{"formula": "baddeleyite (zirconia)", "case": "O vacancy adjacent to the O vacancy, charge +1, spin 1/2, on the O site with 4 Zr at a mean 2.21 Å and the O site with 3 Zr at a mean 2.09 Å, about C1 symmetry, nucleus: Zr with 5 O at 2.03 to 2.23 Å, 3.47 Å from the atom with the most spin", "xc": "PBEsol on HSE06 geometries", "remark": "not checked against measurements", "quadrupole coupling eQVzz/h of ⁹¹Zr [MHz]": -45.5}